1. CdHgZn2S4 (space group Cm), -3% biaxial strain in the (100) plane: GGA-PBEsol directionally averaged hole effective mass (harmonic mean) 0.272 m_0, strain-induced change in total energy 14.70 meV/atom, avg. in-plane stress (+ = tension) -3.485 GPa
2. cubic SrTiO3 (space group Pm-3m), +1.5% biaxial strain in the (001) plane, other dimensions held: GGA-PBEsol (remark: doubtful) directionally averaged hole effective mass (harmonic mean) 1.159 m_0
3. Cs2PdC2 (space group #164): rSCAN (remark: doubtful) directionally averaged hole effective mass (harmonic mean) 0.617 m_0
4. Zr2HfO6 (space group P-3m1): r²SCAN directionally averaged hole effective mass (harmonic mean) 0.713 m_0
5. Sr2ZrSnO6 (space group #87): GGA-PBE (remark: doubtful) directionally averaged hole effective mass (harmonic mean) 2.303 m_0
6. YGaSc2Al2N6 (space group #5), under 2 GPa: GGA-PBEsol directionally averaged hole effective mass (harmonic mean) 0.465 m_0
7. orthorhombic SiP2 (space group #55), +3% shear deformation between [010] and [001]: PBE+D3(BJ) directionally averaged hole effective mass (harmonic mean) 0.396 m_0, strain-induced change in total energy 0.983 meV/atom, shear component of the stress tensor 0.533 GPa
8. 2H-YCuO2 (space group #194): r2SCAN+rVV10 (remark: doubtful) directionally averaged hole effective mass (harmonic mean) 3.663 m_0
9. ordered AlAs0.8Sb0.2 (space group #8): GGA-PBEsol directionally averaged hole effective mass (harmonic mean) 0.372 m_0
10. CaCdAsI (space group #25), under 1 GPa: GGA-PBE (remark: doubtful) directionally averaged hole effective mass (harmonic mean) 1.879 m_0
11. Al3P2As (space group #156): r²SCAN directionally averaged hole effective mass (harmonic mean) 0.335 m_0, isotropic shear modulus μ (Hill approximation) 49.36 GPa, E_Hill 124.2 GPa, elastic constant C11 160.5 GPa, elastic constant C12 52.90 GPa
12. ordered W0.5Mo0.5Se2 (space group #59), biaxial ε_∥ = +0.5%, (010) plane: GGA-PBE directionally averaged hole effective mass (harmonic mean) 0.826 m_0
13. ordered Cd0.25Mg0.75Te (space group #8): DFT-LDA directionally averaged hole effective mass (harmonic mean) 0.344 m_0
14. ordered CsSnCl1.5Br1.5 (space group #25): MS2 directionally averaged hole effective mass (harmonic mean) 0.122 m_0
15. SnGeO4 (space group Pmn21): MS2 directionally averaged hole effective mass (harmonic mean) 1.494 m_0
16. AlGaO3 (space group #161), (0001) biaxial strain, ε_∥ = +3.6%, ε_⊥ = 0: DFT-LDA directionally averaged hole effective mass (harmonic mean) 1.858 m_0, strain-induced change in total energy 40.94 meV/atom, avg. in-plane stress (+ = tension) 19.43 GPa
17. ordered WS1.25Se0.75 (space group #156): vdW-DF-cx directionally averaged hole effective mass (harmonic mean) 0.813 m_0
18. Sc2Pb2S5, 2D slab: GGA-PBEsol directionally averaged hole effective mass (harmonic mean) 5.278 m_0
19. Cd4Zn2SSe5 (space group P3m1), -1.5% biaxial strain in the (0001) plane: r²SCAN directionally averaged hole effective mass (harmonic mean) 0.353 m_0, strain-induced change in total energy 4.018 meV/atom, avg. in-plane stress (+ = tension) -1.490 GPa
20. ordered InAl0.5Ga0.5O3 (space group #146), under 6 GPa: GGA-PBEsol directionally averaged hole effective mass (harmonic mean) 1.652 m_0
21. BaSc2ZrO6 (space group #123): r²SCAN directionally averaged hole effective mass (harmonic mean) 1.014 m_0
22. ScAlO3 (space group #161), +2% [1-100] uniaxial strain: GGA-PBEsol directionally averaged hole effective mass (harmonic mean) 1.040 m_0, strain-induced change in total energy 3.326 meV/atom, applied uniaxial stress (σ > 0 for tension) 5.473 GPa
23. ordered SrHf0.5Zr0.5O3 (space group #83): r²SCAN directionally averaged hole effective mass (harmonic mean) 1.240 m_0
24. Sc2Ge2Te5 (space group #164): r2SCAN+rVV10 directionally averaged hole effective mass (harmonic mean) 0.705 m_0